Computed values

## NaCrO2 (space group C2/m)
DFT (LDA) results
largest spin moment on one atom: 2.571 μB

## CSi9 (space group R3m)
PET-OMat-S (machine-learned potential) results
lowest optical phonon at the zone centre (negative if imaginary): 85.23 cm⁻¹

## SrLaGaO4 (space group I4mm), (110) plane strained biaxially by -0.75%
PET-OMat-S+D3(BJ) (machine-learned potential) results
volume: 13.3 Å³ per atom

## K2Ge2PSb (space group P3m1)
PET-MAD-S 1.6 (machine-learned potential) results
remark: without LO-TO splitting
highest zone-center phonon frequency: 299 cm⁻¹

## NiCu2Al (space group R-3m), +1.5% uniaxial deformation along [0001]
DFT (LDA) results
density of states within about 0.2 eV of the Fermi level: 0.608 states/eV per atom
mean Fermi velocity: 4.457 10⁵ m/s

## NdFeNi4 (space group P-6m2), at 12 GPa
DFT-PBEsol results
remark: doubtful
density of states within about 0.2 eV of the Fermi level: 3.053 states/eV per atom
spin polarisation near the Fermi level: 57.09 %

## Fe2MnPd3Ni2 (space group Pmmm)
DFT (LDA) results
remark: not the ground state
net magnetic moment: 1.17 μB per atom

## cubic perovskite SrSnO3
DFT-PBEsol results
static dielectric constant: 81.5
experimental value: SrSnO3 (perovskite, Pnma): static permittivity = 18 (ceramic, 293 K, at 1 MHz)